DFT results

| compound | space group | case | functional | remark | result |
|---|---|---|---|---|---|
| bare TiN(100) | - | reaction [CHO2]* + Ru(tmm)(CO)3 → [CHO2]Ru(tmm)(CO)2* + CO (Ru(tmm)(CO)3 = tricarbonyl(trimethylenemethane)ruthenium) at a full inhibitor layer of HCOOH (bound by HCOOH → CHO2* + ½ H2; 5.6 per nm²), less one molecule per cell,, 1.78 nm² cell, gas at 10 Pa | transition-state theory on r2SCAN+rVV10 | not checked against measurements; with estimated vibrations | log10 of the rate coefficient for desorption of the gaseous product in s⁻¹ at 250 °C 10.2; decadic logarithm of the reaction probability per incident molecule at 250 °C -15.6 |
| monoclinic HfO$_{2}$ | - | F interstitial defect, in the lowest-energy configuration along its migration path | hybrid DFT (HSE06) | not checked against measurements | ΔV$_{rel}$ (q = -1, E$_{F}$ = E$_{V}$) 3.0 Å3; relaxation volume ΔV$_{rel}$ of the -1 charge state, Fermi energy at the conduction band edge 2.9 Å3 |
| In-Ga-Zn oxide (amorphous, 3:1:1 metal atomic ratio) | - | O atom (bonded to 3 In; 2.97 Å from the defect) at an O vacancy holding two H (charge 0; as two H on metals; the missing O was bonded to 3 In and 1 Ga; nearest metals Ga at 1.8 Å, In at 2.3 Å, In at 2.7 Å, In at 2.7 Å and In at 3.4 Å) | LAK on r2SCAN geometries | such values missed their lab check; a learned potential made the glass | C_Q (e²qQ/h) of ¹⁷O 4.33 MHz |
| gaseous SiMe2(nBu) | - | name: butyldimethylsilicon | PBE0-D3(BJ)//ωB97X-D3(BJ) | not checked against measurements | vertical ionization energy 7.05 eV; adiabatic ionisation potential (AIP) 5.74 eV; vertical EA 0.18 eV; anion vertical electron detachment energy (VEDE) 1.34 eV |
| w-GaN:B with B at 4.17% of cation sites | - | fully relaxed, single Ga$_{46}$B$_{2}$N$_{48}$ SQS | r2SCAN+rVV10 | not checked against measurements | static dielectric constant perpendicular to c at fixed strain 9.67; static dielectric tensor component ε$_{33}$ at fixed strain 10.64 |
| CH$_{2}$CH$_{2}$CH$_{2}$CH$_{2}$CH$_{2}$CH$_{2}$ ring adsorbed on Ru(0001) | - | - | r2SCAN+rVV10//rev-vdW-DF2 | the same calculation in rev-vdW-DF2 missed its lab check on binding energies | Gibbs adsorption energy within the harmonic approximation at 200 °C and 10 Pa 0.17 eV; Gibbs adsorption energy within the harmonic approximation at 300 °C and 10 Pa 0.39 eV; Gibbs adsorption energy within the harmonic approximation at 400 °C and 10 Pa 0.62 eV |
| Si$_{44}$N$_{62}$H$_{26}$ model of a-SiN:H with 20% hydrogen content | - | one triplet O2 molecule, solute at rest in its lowest-energy site in one amorphous cell, centred 2.55 Å from the nearest atom of the solute-free host, minimum solute–host separation r(O–H) = 2.61 Å | r2SCAN+rVV10 | the glass is a bond-switching model; the search can miss sites where the gas takes an electron or reacts | total Bader charge of the molecule -0.03 e; molecular spin moment ratio μ$_{mol}$/μ$_{free}$ 0.99; molecular bond length 1.226 Å; maximum atomic displacement of the glass 0.06 Å; deformation energy of the glass 0.00 eV |
| W | Im-3m | free-standing 3.02 nm thick (111) film, 33 atomic layers | DFT (r2SCAN) | - | separation of atomic planes 1 and 2 from the top after relaxation 0.721 Å; separation of atomic planes 2 and 3 from the top after relaxation 0.701 Å; separation of atomic planes 3 and 4 from the top after relaxation 1.068 Å |